Calculations on Cu2CdSiSe2Te2 (space group C2) (-2% uniaxial strain along [001]) with DFT (PBEsol) yield an electron effective mass m* of 0.06 m_0.

Calculations on C4Te6 (space group P21/c, No. 14) with MGGAC yield an electron effective mass m* of 0.74 m_0.

With r²SCAN+D3(BJ), we obtain for In3GaSe4 (space group P3m1) (-1.6% uniaxial strain along [11-20]) an electron effective mass m* of 0.13 m_0.

Calculations on sodium disulfide (space group Cmce, No. 64) with DFT (PBEsol) yield an electron effective mass m* of 0.57 m_0.

With DFT (r2SCAN), we obtain for ordered Mg0.5Zn0.5Na2SiSe4 (space group Amm2, No. 38) (at 1 GPa) an electron effective mass m* of 0.24 m_0.

With hybrid DFT (HSE06), we obtain for RbCrS2O8 (space group P-3) (on the lattice of KCrS2O8) (remark: doubtful) an electron effective mass m* of 6.74 m_0.

With r²SCAN+D4, we obtain for C8H18As2O4 (space group C2/m, No. 12) (at 1 GPa) an electron effective mass m* of 3.32 m_0.

With DFT (PBEsol), we obtain for ordered CuAlSe1.75S0.25 (space group Imm2, No. 44) an electron effective mass m* of 0.12 m_0.

With hybrid DFT (HSE06), we obtain for Sn2H2Cl4 (space group P21/c, No. 14) (at 1.5 GPa) an electron effective mass m* of 1.21 m_0.

Calculations on CaSb4 (space group P21/c) with hybrid DFT (HSE06) yield an electron effective mass m* of 0.41 m_0.

With HSE12, we obtain for C5FeS5 (space group C2/c, No. 15) (at 4 GPa) an electron effective mass m* of 3.29 m_0.

Calculations on C10H18Br2N4S2Sn (space group P-1, No. 2) (+1.2% uniaxial strain along [010]) with r²SCAN+rVV10 (remark: doubtful: the cells may differ in a second way, such as a distortion that only some of them made, so their differences needn't come from the stated change) yield an electron effective mass m* of 2.45 m_0.

Calculations on V2WO8 (space group Cmm2, No. 35) (+0.5% biaxial strain in the (001) plane) with DFT (r2SCAN) yield an electron effective mass m* of 0.84 m_0.

Calculations on YScIn2N4 (space group R3m) (+2% biaxial strain in the (0001) plane) with DFT (PBEsol) (remark: doubtful) yield an electron effective mass m* of 0.37 m_0.

Calculations on LiNaAl2Se4 (space group I-42m) with DFT (PBEsol) yield an electron effective mass m* of 0.22 m_0.

With vdW-DF-C09, we obtain for magnesium acetylide (space group P42/mnm, No. 136) (+1.5% biaxial strain in the (110) plane) an electron effective mass m* of 0.43 m_0.

With DFT-LDA, we obtain for Ce2HfO6 (space group P-3m1, No. 164) (-1% uniaxial strain along [0001]) (remark: doubtful) an electron effective mass m* of 3.86 m_0.

Calculations on Mg2ZnBN3 (space group P63/mmc, No. 194) (-2.25% biaxial strain in the (0001) plane) with DFT-LDA yield an electron effective mass m* of 0.25 m_0.

Calculations on ordered MgSe0.5S0.5 (space group P-4m2, No. 115) with PBEsol+D3(BJ) yield an electron effective mass m* of 0.25 m_0.

Calculations on ScIn3AlN5 (space group Imm2) with DFT (r2SCAN) yield an electron effective mass m* of 0.16 m_0.

Calculations on ordered SnTe0.25S1.75 (space group P3m1, No. 156) (+3% biaxial strain in the (0001) plane, other dimensions held) with HSE06+D3(BJ) yield an electron effective mass m* of 0.48 m_0.

Calculations on AgAsF4 (space group P4/mmm, No. 123) with DFT (PBEsol) yield an electron effective mass m* of 0.49 m_0.

With r²SCAN+D3(BJ), we obtain for C4H12Ag2N4O8Pt (space group P21/c, No. 14) an electron effective mass m* of 1.99 m_0.

With GLLB-SC, we obtain for CsCu2P (space group I41/amd, No. 141) an electron effective mass m* of 0.53 m_0.